| Crystal | Symmetry | Theory | Remark | Formation enthalpy [eV/atom] |
|---|---|---|---|---|
| Bi2FeAlO6 | Amm2, #38 | DFT-PBE | not the ground state; doubtful: it includes the strain energy of another functional's geometry | -1.56 |